Simulation summary

We ran r2SCAN+rVV10 on the reaction N-H* + SiMe3(NEt2) → N-SiMe3* + HNEt2 (first ligand exchange) on β-Si₃N₄ (0001) surface with NH₂ and NH densities of 6.0 and 6.0 nm⁻², respectively (surface cell area 1.50 nm²) and found that its length of the new Si-N bond in the product is 1.72 Å.